| Formula | Theory | Remark | Result |
|---|---|---|---|
| diffusive transport of tungsten in the bulk of copper | GGA-PBEsol | the same calculation in r2SCAN missed its lab check | Qd, including any defect formation 2.36 eV |
| intergranular diffusion of F along the Σ5 (310)[001] symmetrical tilt boundary in fcc Rh | RPBE | the same calculation in r2SCAN missed its lab check | sum of migration energy along [001] and any defect formation energy 1.40 eV; sum of migration energy along [1-30] and any defect formation energy 0.93 eV; minimum activation energy over directions, referenced to bulk diffusion -1.39 eV; minimum Qgb plus segregation energy, relative to lattice diffusion -2.71 eV |